[PBEsol] Pd4NiPt (space group No. 1) (remark: doubtful: the cell and its end members may not have kept one structure): energy of mixing from Pd2Ni and Pd2Pt in the C2/m structure = 23.15 meV/atom